| crystal | symmetry | functional | remark | total magnetic moment per atom [μB/atom] | lab value |
|---|---|---|---|---|---|
| Rb$_3$InP$_2$ | Ibam, no. 72 | r2SCAN meta-GGA | - | 0.00 | - |
| rock-salt cadmium sulphide | - | r2SCAN+rVV10 | - | 0.00 | - |
| Mg$_2$ZnN$_2$ | I4/mmm, no. 139 | r2SCAN meta-GGA | - | 0.00 | - |
| LiMgF$_3$ | R3c, no. 161 | DFT (PBE) | - | 0.00 | - |
| Hg3TeI4 | R3c | r2SCAN meta-GGA | - | 0.00 | - |
| LiHoAs$_2$ | P4/nmm, no. 129 | DFT (PBE) | 4f moments left out | 0.00 | - |
| BaRh$_2$Pb$_2$ | I4/mmm, no. 139 | r2SCAN meta-GGA | - | 0.00 | - |
| MnFeF$_6$ | P$\bar{1}$, no. 2 | r2SCAN+U | the magnetic order is undecided | 0.00 | - |
| OsBi$_4$Br$_2$ | C2/m, no. 12 | r2SCAN+rVV10 | - | 0.00 | - |
| LaSnTe | I4/mmm, no. 139 | DFT (PBE) | - | 0.00 | - |
| lithium chromate | I$\bar{4}$2d, no. 122 | DFT (PBEsol) | - | 0.00 | - |
| SrMg$_2$As$_2$ | P$\bar{3}$m1, no. 164 | HSEsol | - | 0.00 | - |
| Yb$_2$PdPb | Fm$\bar{3}$m, no. 225 | DFT (PBE) | - | 0.00 | - |
| FeAuF$_6$ | R$\bar{3}$, no. 148 | r2SCAN+U | - | 0.38 | - |
| GdNi$_5$ | F$\bar{4}$3m, no. 216 | r2SCAN meta-GGA | - | 0.76 | GdNi5 (P6/mmm): saturation moment per atom 1.13 μB |
| Fe$_6$Co$_9$Cu | P4/mmm, no. 123 | r2SCAN meta-GGA | - | 2.10 | - |
| NaMgF3 | R-3c | r2SCAN0 | - | 0.00 | - |
| Ti$_4$TaTc$_4$ | I4mm, no. 107 | DFT-LDA | - | 0.00 | - |
| BeHf$_4$N$_5$ | R3m, no. 160 | r2SCAN meta-GGA | - | 0.00 | - |
| rhombohedral chromium sesquisulfide | - | DFT (PBE) | - | 0.00 | - |
| Sr$_2$CoTcO$_6$ | P$\bar{1}$, no. 2 | r2SCAN+U | - | 0.00 | - |
| Tl2HfS3 | P21/m | r2SCAN+rVV10 | - | 0.00 | - |
| LaCO | C2/m | vdW-DF3-opt2 | - | 0.00 | - |
| Ca2Cu2ThSe5 | C2/m | r2SCAN+rVV10 | - | 0.00 | - |